Simulation summary

germanium dangling bond with two Ge neighbors and one O neighbor, near the interface between Ge(001) and Al2O3 (0.3 Å into the Ge from interface 2, the lower (001) face of Ge against Al2O3, total charge 0, reaction: Ge-H → H in one of that atom's back bonds) was studied in RPBE + transition-state theory with a kT/h prefactor (remark: one path at one site in one model; the products have a lower arrangement; not checked against measurements), where its log10 of the reverse-reaction rate per second with zero-point vibrational energy correction, 125 °C equals 10.4 and its log10 of the reverse-reaction rate per second with zero-point vibrational energy correction, 400 °C equals 11.6.
Within DFT-LDA, a bilayer of GaSe-type GaInS2 (S-Ga-In-S from the bottom) on GaSe in AbbA AbbA stacking (stacking sequence read from the bottom up, capital letters denote anions, lattice-matched by strain) (remark: not checked against measurements) is found to have an energy referenced to the AbbA BccB configuration of 62.53 meV per unit cell, a vdW gap d_vdW (atomic plane to atomic plane) of 3.773 Å and a ΔV (top vacuum − bottom vacuum) of -346.2 mV.
Within DD-r²SCAN, Ca at the Sn position (Ca_Sn) in rutile tin(IV) oxide in P42/mnm, #136 (total magnetic moment 2 μB for q = +2 and 3 μB for q = +1, metastable configuration at q = +2) (remark: may be a broken-symmetry spin state; the spin is unsure; such values missed their lab check) is found to have an effective harmonic phonon energy of the q = +2 potential energy curve in the +2/+1 configuration coordinate diagram of 28 meV, an energy released on relaxing charge state +1 from the equilibrium geometry of charge state +2 to its own of 1.35 eV, an electron–phonon coupling strength (Huang–Rhys factor) in charge state +1, from the geometry of charge state +2 of 37, an effective harmonic phonon energy of the q = +1 potential energy curve in the +2/+1 configuration coordinate diagram of 32 meV and a full width at half maximum of the emission band at 0 K for electron capture at charge +2 of 0.53 eV.
Within DD-r²SCAN + one-dimensional multiphonon theory with HSE06 coupling, Be on Al's site next to a vacancy of N in wurtzite AlN in P63mc (net spin 0 μB at charge +2 and 1 μB at charge +1) (remark: such values missed their lab check badly, and real capture can be far faster) is found to have a direct non-radiative multiphonon capture cross-section for holes at 300 K, defect initially in charge state +1 of 5.6e-21 cm².
a near-interface Si vacancy with added H at Si4O5N2 on Si(001) (located in Si, interface 1 at a distance of 1.0 Å) was studied in r2SCAN meta-GGA (remark: one site in one model; the passivant doesn't stay bonded at the defect; the defect moves or rebonds away from this site; not checked against measurements), where its energy gained on binding H from an interstitial site 5.5 Å deep in the Si (positive if bound), with E_F at the Si valence-band maximum equals 2.08 eV and its binding energy with respect to the hydrogen interstitial 5.5 Å deep in the silicon (positive when bound) for a Fermi level in the middle of the silicon band gap equals 2.26 eV.
Within PBEsol on r²SCAN geometries, an added Ni atom in a-GeO2 (most stable site in each amorphous cell, cell-averaged) (remark: not checked against measurements; a learned potential made the glass; charge or spin leaves the guest in some cells; an electronic state is unsure; inside a band) is found to have a (+2/+3) defect level above the top of the valence band of -0.79 eV.
Mg on C's site next to a vacancy of C in C in Fd-3m (charge -2, spin 1, about D3d symmetry, nucleus: C with 4 C at 1.53 to 1.55 Å, 2.42 Å from the atom with the most spin, mean of 12 alike) was studied in DD-PBE0 on HSE06 geometries, where its A_iso(¹³C) equals 5.42 MHz, its axial component b of the carbon-13 hyperfine tensor (A∥ = a + 2b) equals 1.16 MHz and its Voronoi spin population of the atom equals 0.015 electrons.
Within RPBE//r²SCAN+rVV10, the reaction O-Ti(NMe2)3* + OH → O-Ti(NMe2)2(OH)* + NMe2 (ligand's substitution by a radical; following O-H* + Ti(NMe2)4 → O-Ti(NMe2)3* + HNMe2; the grafted Ti is bonded to one O of the surface) on hydroxylated TiO2 (anatase) (001), 4.7 terminal OH/nm^2 (1.28 nm² slab cell) (remark: not checked against measurements; the starting surface has a lower form) is found to have a reaction energy from separated reactants to separated products of -2.00 eV.
Mg at the Si position (Mg_Si) in β-carborundum (3C polytype, charge 0, spin 1, about C3v symmetry, nucleus: C with 3 Si at 1.84 to 1.86 Å and 1 Mg at 2.14 Å, with the most spin, mean of 3 alike) was studied in HSE06 hybrid DFT, where its A_iso(¹³C) equals 19.9 MHz, its axial component b of the carbon-13 hyperfine tensor (A∥ = a + 2b) equals 20.5 MHz, its Voronoi spin population of the atom equals 0.432 electrons, its s-orbital spin population in the atom's PAW sphere equals 0.013 electrons and its p-projected spin magnetization within the atom's PAW sphere equals 0.236 electrons.
Pt/Cu(100) (single adatom, 3% biaxial tensile strain) was studied in r²SCAN+rVV10 (remark: this method missed its lab check on metal adatoms), where its adsorption energy relative to the free atom (negative = bound) equals -5.502 eV.
Within RPBE//rev-vdW-DF2, atomic H adsorbed on Ni/Si-terminated NiSi(111) precovered with 1.9 Me-amd per nm² (1.54 nm² cell, Me-amd: N,N'-dimethylacetamidinate) (remark: the same calculation in rev-vdW-DF2 missed its lab check on clean surfaces; the search may have missed a lower arrangement of the layer) is found to have a reaction energy of formation from gaseous H2 of -0.45 eV.
The etch step F2(g) → F (on a further Ge and a further Ge) + F (on the site's neighbour Ge), with the surface's Ge-Ge parted (the first reaction of F2 near the Si-Ge back bond of (*Ge)(*GeF)(*Si)SiF) on F-terminated Si0.5Ge0.5(100)-(2×1) with one F per dimer atom (near the site: one Ge that starts bonded to Si at 2.39, Ge at 2.44, Ge at 2.44 and Ge at 2.45 Å, 1.22 nm² cell) was studied in HSE06-D3(BJ)//r²SCAN+rVV10 (remark: not checked against measurements; one random arrangement of the alloy), where its initial-state adsorption energy E_ad (negative for binding) equals -0.06 eV and its product energy minus the sum of the isolated reactant energies equals -4.37 eV.
cobalt monoaluminide in Pm-3m, #221 (under equibiaxial tensile strain in the (110) plane, relaxed along the normal) was studied in r2SCAN meta-GGA (remark: run without spin, though a magnetic state lies lower at the highest stress), where its d(Co–Co) of the most stretched bond at a biaxial strain of 0% equals 2.820 Å, its d(Co–Co) of the most stretched bond at a biaxial strain of 0.8% equals 2.842 Å, its d(Co–Co) of the most stretched bond at a biaxial strain of 2% equals 2.876 Å, its d(Co–Co) of the most stretched bond at a biaxial strain of 4% equals 2.933 Å, its d(Co–Co) of the most stretched bond at a biaxial strain of 6% equals 2.989 Å and its d(Co–Co) of the most stretched bond at a biaxial strain of 8% equals 3.045 Å.
A surface O atom (bonded to Si, and to Sb of the adsorbate; 0.4 Å below the adsorbate-free surface's top heavy atom) beside the adsorbed product of the step O-SbI2* + H2O → O-SbI(OH)* + HI (earlier: SbI3 binds at O-H and loses I as HI) on α-cristobalite SiO2(101) surface with 4.9 single silanol groups per nm² (coverage = 0.61/nm2) was studied in r²SCAN on r²SCAN+rVV10 geometries (remark: the product may have lower forms; less sure, as electrons probably drifted into a level that the hole pulls down), where its atoms-in-molecules (AIM) charge on O with the core vacancy present and its charge counted equals -0.86 e.
Within rev-vdW-DF2, the surface reaction H2O(ads) → OH(ads) + H(ads) on Cp-covered Rh(211) (1.7 Cp nm⁻²) (simulation cell of 1.78 nm² in the surface plane) (remark: this method missed its lab check on clean surfaces' barriers; the search may have missed a lower arrangement of the layer) is found to have a reaction barrier measured from the adsorbed reactant of 0.70 eV and an activation energy of the reverse reaction from the separately adsorbed products of 1.20 eV.
An ordered monolayer of the thiol C11H25NS (R-SH → RS* + H*, R = 11-aminoundecyl, H* on a surface anion) on bare (-111) surface of the monoclinic polymorph of ZrO2 (2-molecule cell, 4.51 molecules/nm²) was studied in r²SCAN+rVV10 on rev-vdW-DF2 geometries (remark: not checked against measurements; protons moved, so the layer isn't quite the equation's product), where its ΔE_rxn per molecule (vs uncoated surface + gas, negative if favourable) equals -2.22 eV.